Computed values

Calculations on a (100) slab of tetragonal Cu3Se2 (P-421m) (t_film = 12.5 Å) with DFT (PBEsol) yield a density of states within about 0.2 eV of the Fermi level of 0.685 states/eV per atom. With DFT (PBEsol), we obtain for rhombohedral TiW4 (R-3m) a density of states within about 0.2 eV of the Fermi level of 0.456 states/eV per atom.